Calculated properties

formula & system & method & remark & result \\
\hline
Sc-substituted wurtzite GaN (8.33% cation-site substitution) & (0001) monodomain film, in-plane biaxial strain -3%, a single quasi-random Ga$_{44}$Sc$_{4}$N$_{48}$ configuration & r2SCAN+rVV10 & this method missed its lab check & piezoelectric constant d33,f of a clamped film (along its normal) 1.20 pm/V \\
amorphous In-Ga-Zn oxide (In:Ga:Zn = 1:3:6) & O atom (neighbours Ga at 1.85 Å (which has 3 O), Ga at 1.85 Å (4 O), Zn at 2.05 Å (4 O); 2.96 Å from the defect) at an O vacancy (charge +1; the missing O was bonded to 2 Ga and 2 Zn; nearest metals Ga at 1.8 Å, Zn at 1.9 Å, Ga at 2.4 Å, Zn at 2.4 Å and Ga at 3.5 Å) & HSE06 on r2SCAN geometries & not checked against measurements; a learned potential made the glass; this form is never the stable one in HSE06 & isotropic ¹⁷O hyperfine coupling -54.1 MHz; principal ¹⁷O hyperfine value (smallest in size) -41.8 MHz; principal ¹⁷O hyperfine value (middle in size) -42.6 MHz; principal ¹⁷O hyperfine value (largest in size) -77.8 MHz \\
interstitial H in amorphous InGaZnO4 of low density (5.53 g/cm³) & 168-atom sample no. 4 & HSE06 & a learned potential made the glass; not checked against measurements; the RPA puts such levels lower in energy; corrected for the glass's own relaxation & transition level below conduction band (+1/-1, between each charge's most stable site, counting only the hydride at -1) -0.73 eV; transition level below conduction band (+1/-1, between each charge's most stable site) -0.21 eV \\
amorphous InZnO_x (In/Zn = 1/2) & In atom (neighbours O at 2.05, 2.05, 2.14, 2.19 and 2.35 Å; nearest metal Zn at 2.84 Å; 4.97 Å from the defect) at an O vacancy holding one H (charge 0; as H on metal; the missing O was bonded to 1 In and 3 Zn; nearest metals In at 1.9 Å, Zn at 1.9 Å, In at 2.4 Å, In at 2.6 Å and Zn at 3.2 Å) & HSE06 on r2SCAN geometries & a learned potential made the glass; it may ionize in a larger cell; this form is never the stable one in HSE06 & net s spin on the atom (in its PAW sphere) 0.001 electrons; net p spin on the atom (in its PAW sphere) 0.001 electrons; net d spin on the atom (in its PAW sphere) 0.000 electrons \\
polar orthorhombic (Pca21) HfO2 with Si on 6.25% of the cation sites & (111) film at -2% biaxial strain, one quasi-random Hf30Si2O64 cell & PBEsol & not checked against measurements & mean static permittivity (at fixed strain) 24.3; static permittivity normal to the film (at fixed strain) 26.3; mean optical permittivity 5.05; static permittivity along the long axis a (at fixed strain) 19.0; static permittivity along b (at fixed strain) 25.6; static permittivity along the polar axis c (at fixed strain) 28.5 \\
a single Mo adatom on Rh(111) under 1.5% of biaxial tension & - & PBEsol & - & distance to the nearest Rh atom (at the easiest hop's saddle) 2.22 Å; height above the clean surface's outermost atom (at the easiest hop's saddle) 1.58 Å; Bader charge (at the easiest hop's saddle) 0.69 e; magnitude of its Hirshfeld spin moment (at the easiest hop's saddle) 0.00 μB \\
fluorinated monoclinic ZrO2(-111), with 18.0 F per nm² & reaction Zr* + 4 F* + 3 HCOOH(g) → Zr vacancy + ZrF(HCOO)3(g) + 3 HF(g) at a top Zr atom (originally bonded to already come out onto the surface, 6.4 Å from its site, and has 6 F), in a rebuilt form of the surface, 1.33 nm² cell & r2SCAN+rVV10 & this method missed its lab check on which materials etch; the surface has many rebuilt forms, and lower ones may exist; the surface is metastable, as it has a lower form & overall reaction energy per atom removed 3.02 eV \\
gas-phase dissociative ionization e⁻ + SnMe(NMe2)3 → SnMe(NMe2)2 + NMe2⁺ + 2 e⁻ & - & ωB97M-V//ωB97X-D3(BJ) & not checked against measurements; a ground state's spin is unsure; the ion is taken intact, though it has a lower isomer & thermochemical threshold energy at 0 K 11.37 eV \\